Simulation summary

[r2SCAN meta-GGA] rhombohedral CaRuIr2Ga4 [R-3m]: field gradient Vzz (Ir) = -1.69 ×10²¹ V/m², field gradient's asymmetry (Ir) = 0.00, quadrupole coupling size (Ir) = 33.3 MHz, highest NQR line (Ir) = 16.7 MHz
[r2SCAN meta-GGA] YbHgF4 [P4/mmm]: field gradient Vzz (Hg) = -8.72 ×10²¹ V/m², field gradient's asymmetry (Hg) = 0.00, quadrupole coupling size (Hg) = 81.6 MHz, highest NQR line (Hg) = 40.8 MHz
[r2SCAN meta-GGA] NdOs4Sb12 [Im-3]: field gradient Vzz (Os) = 14.1 ×10²¹ V/m², field gradient's asymmetry (Os) = 0.00, quadrupole coupling size (Os) = 292 MHz, highest NQR line (Os) = 146 MHz
[r2SCAN meta-GGA] monoclinic La5Ir2Zn5 [C2/m]: field gradient Vzz (Ir) = 31.4 ×10²¹ V/m², field gradient's asymmetry (Ir) = 0.18, quadrupole coupling size (Ir) = 620 MHz, highest NQR line (Ir) = 311 MHz
[r2SCAN meta-GGA] orthorhombic SrZnPu2N4 [Cmcm]: field gradient Vzz (Sr) = -2.56 ×10²¹ V/m², field gradient's asymmetry (Sr) = 0.41, quadrupole coupling size (Sr) = 18.9 MHz, highest NQR line (Sr) = 3.11 MHz, field gradient Vzz (Zn) = -3.68 ×10²¹ V/m², field gradient's asymmetry (Zn) = 0.51
[r2SCAN meta-GGA] orthorhombic LaIrIn3 [Pnma]: field gradient Vzz (Ir) = 3.77 ×10²¹ V/m², field gradient's asymmetry (Ir) = 0.05
[r2SCAN meta-GGA] orthorhombic Zr4Cu3Au [Pmm2]: field gradient Vzz (Au) = 35.0 ×10²¹ V/m², field gradient's asymmetry (Au) = 0.14, quadrupole coupling size (Au) = 463 MHz, highest NQR line (Au) = 232 MHz
[r2SCAN meta-GGA] tetragonal Ti2Fe2IrPtGa2 [P-4m2]: field gradient Vzz (Ir) = -3.01 ×10²¹ V/m², field gradient's asymmetry (Ir) = 0.13
[r2SCAN meta-GGA] orthorhombic Rh4Pt [Immm]: field gradient Vzz (Pt) = -1.93 ×10²¹ V/m², field gradient's asymmetry (Pt) = 0.03
[r2SCAN meta-GGA] Rh3PtGa4 [I4/mmm]: field gradient Vzz (Pt) = -3.62 ×10²¹ V/m², field gradient's asymmetry (Pt) = 0.00
[r2SCAN meta-GGA] rhombohedral Ca3Au2Al7 [R-3m]: field gradient Vzz (Au) = -15.8 ×10²¹ V/m², field gradient's asymmetry (Au) = 0.00, quadrupole coupling size (Au) = 209 MHz, highest NQR line (Au) = 105 MHz
[r2SCAN+rVV10] alpha-mercury(II) iodide: field gradient Vzz (Hg) = -3.22 ×10²¹ V/m², field gradient's asymmetry (Hg) = 0.00, quadrupole coupling size (Hg) = 30.2 MHz, highest NQR line (Hg) = 15.1 MHz
[r2SCAN meta-GGA] tetragonal Hf2Au [I4/mmm]: field gradient Vzz (Hf) = 3.01 ×10²¹ V/m², quadrupole coupling size (Hf) = 245 MHz, highest NQR line (Hf) = 52.5 MHz, field gradient Vzz (Au) = -24.2 ×10²¹ V/m², field gradient's asymmetry (Au) = 0.00
[r2SCAN meta-GGA] monoclinic Ca8Pt2Sn [C2/m]: field gradient Vzz (Pt) = 7.10 ×10²¹ V/m², field gradient's asymmetry (Pt) = 0.68
[r2SCAN+rVV10] tetragonal tetrathallium mercury hexaiodide [P4/mnc]: field gradient Vzz (Hg) = -37.3 ×10²¹ V/m², field gradient's asymmetry (Hg) = 0.00, quadrupole coupling size (Hg) = 349 MHz, highest NQR line (Hg) = 174 MHz
[r2SCAN meta-GGA] triclinic HgAuO2 [P-1]: field gradient Vzz (Hg) = -34.8 ×10²¹ V/m², field gradient's asymmetry (Hg) = 0.10, quadrupole coupling size (Hg) = 326 MHz, highest NQR line (Hg) = 163 MHz
[r2SCAN meta-GGA] tetragonal CrRuIr2 [P4/mmm]: field gradient Vzz (Ir) = -4.76 ×10²¹ V/m², field gradient's asymmetry (Ir) = 0.55, quadrupole coupling size (Ir) = 93.8 MHz, highest NQR line (Ir) = 49.2 MHz
[r2SCAN meta-GGA] tetragonal Ir2InB2 [I4/mmm]: field gradient Vzz (Ir) = -4.98 ×10²¹ V/m², field gradient's asymmetry (Ir) = 0.00, quadrupole coupling size (Ir) = 98.2 MHz, highest NQR line (Ir) = 49.1 MHz
[r2SCAN meta-GGA] orthorhombic Sc2HfIr3Ge3 [Amm2]: field gradient Vzz (Hf) = -5.04 ×10²¹ V/m², field gradient's asymmetry (Hf) = 0.06
[r2SCAN meta-GGA] tetragonal AcIrBeN [P4/nmm]: field gradient Vzz (Ac) = 1.54 ×10²¹ V/m², field gradient Vzz (Ir) = 20.3 ×10²¹ V/m², field gradient's asymmetry (Ir) = 0.00, quadrupole coupling size (Ir) = 400 MHz, highest NQR line (Ir) = 200 MHz
[r2SCAN meta-GGA] monoclinic RhIr2Zn [C2/m]: field gradient Vzz (Ir) = 6.47 ×10²¹ V/m², field gradient's asymmetry (Ir) = 0.63, quadrupole coupling size (Ir) = 128 MHz, highest NQR line (Ir) = 67.9 MHz
[r2SCAN meta-GGA] tetragonal La2VPt3Ge4 [P-4m2]: field gradient Vzz (V) = 0.07 ×10²¹ V/m², field gradient's asymmetry (V) = 0.00
[r2SCAN meta-GGA] monoclinic La3IrZn3 [C2/m]: field gradient Vzz (Ir) = -25.4 ×10²¹ V/m², field gradient's asymmetry (Ir) = 0.01, quadrupole coupling size (Ir) = 502 MHz, highest NQR line (Ir) = 251 MHz
[r2SCAN meta-GGA] orthorhombic CaAuCdIn [Cmc21]: field gradient Vzz (Au) = 16.4 ×10²¹ V/m², field gradient's asymmetry (Au) = 0.09
[r2SCAN meta-GGA] Cs3K3HgF8 [R-3m]: field gradient Vzz (Hg) = 6.24 ×10²¹ V/m², field gradient's asymmetry (Hg) = 0.00, quadrupole coupling size (Hg) = 58.4 MHz, highest NQR line (Hg) = 29.2 MHz
[r2SCAN+rVV10] monoclinic Ca6Au2NS [P21/c]: field gradient Vzz (Au) = 12.3 ×10²¹ V/m², field gradient's asymmetry (Au) = 0.93, quadrupole coupling size (Au) = 163 MHz, highest NQR line (Au) = 92.3 MHz
[r2SCAN meta-GGA] monoclinic Pd3AuZn8 [C2/m]: field gradient Vzz (Au) = -16.9 ×10²¹ V/m², field gradient's asymmetry (Au) = 0.01, quadrupole coupling size (Au) = 224 MHz, highest NQR line (Au) = 112 MHz
[r2SCAN meta-GGA] tetragonal CaRuIrP2 [I-4m2]: field gradient Vzz (Ru) = -2.43 ×10²¹ V/m²
[r2SCAN meta-GGA] Ba3IrIn3 [C2/m]: field gradient Vzz (Ir) = -20.1 ×10²¹ V/m², field gradient's asymmetry (Ir) = 0.07, quadrupole coupling size (Ir) = 397 MHz, highest NQR line (Ir) = 199 MHz
[r2SCAN meta-GGA] tetragonal Sr2IrPt3As4 [P-4m2]: field gradient Vzz (Ir) = -8.07 ×10²¹ V/m², field gradient's asymmetry (Ir) = 0.00
[r2SCAN meta-GGA] tetragonal Rh2IrO6 [P42/mnm]: field gradient Vzz (Ir) = -23.8 ×10²¹ V/m², field gradient's asymmetry (Ir) = 0.13, quadrupole coupling size (Ir) = 470 MHz, highest NQR line (Ir) = 236 MHz
[r2SCAN+rVV10] monoclinic HgPdSe2 [C2/m]: field gradient Vzz (Hg) = -61.5 ×10²¹ V/m², field gradient's asymmetry (Hg) = 0.13, quadrupole coupling size (Hg) = 575 MHz, highest NQR line (Hg) = 288 MHz